DFT results

GaInAs<sub>2</sub>/Ga<sub>3</sub>InAs<sub>4</sub> (ε = −1%, cation-first stacking, Si–Si pairs) was studied in VASP (LAK) (remark: positive if it keeps its carrier in the second material), where its valence band offset equals 0.377 eV and its CBM offset equals -0.563 eV.

cubic Zr<sub>3</sub>Hg (Pm-3m, #221) was studied in DFT-PBEsol, where its magnetization M equals 0.00 μ_B/atom.

Within HSE (33% exact exchange) defect energies in mass action, 10^20.03 cm⁻³ Tl-doped SnS from growth at 700 °C and anion share 1 is found to have a log₁₀(p/cm⁻³) of 20.07 and a log₁₀ of the concentration of compensating charges in cm⁻³ of 17.38.

Within DFT-r2SCAN, CdTe: CdTe with 1 As and 3 Se added, and 3 Te removed, in charge state +1, structure 1084d6 is found to have a relative energy (starting structure = 0) of -0.16 eV.

a (0001)-oriented hexagonal BaPd<sub>5</sub> surface (P6/mmm, #191) was studied in DFT-PBE, where its surface energy γ equals 1.22 J/m^2.

Al2O3: α-Al2O3 with 4 N added and 2 O removed, in charge state −2, structure 018530 was studied in our DFT code (PBEsol), where its relative energy (starting structure = 0) equals -1.92 eV.

Within DFT-r2SCAN, Lu2BeO4 (Pnma) is found to have a formation energy per atom of -3.57 eV atom⁻¹.

Ru: the Ru(0001) surface with 1 C and 1 O added, structure 5900eb was studied in DFT-r2SCAN, where its relative energy (starting structure = 0) equals -1.33 eV.